Simulation summary

fluorite CdF2 by r2SCAN+rVV10 -> crystal density 6.47 g/cc, energy relative to competing phases -869 meV/atom, cohesion energy 3.56 eV atom⁻¹; vs measured: density 6.39 g/cm³, cohesive energy 229.8 kcal/mol
Sr3Co2O7H2 in P-1, triclinic by r2SCAN+rVV10 -> magnetization M 0.0 μB/atom
VNiLiO4 in Imma, orthorhombic, element: Li by the removal of an element (r2SCAN+U, with a rival that only a learned potential relaxed), in part estimated by learned potentials -> energy above the convex hull of competing phases for the host emptied of all lithium 115 meV/atom, energy above the convex hull with all lithium removed 115 meV/atom
Al3BP4 in P63mc by r²SCAN -> enthalpy of formation -0.5 eV atom⁻¹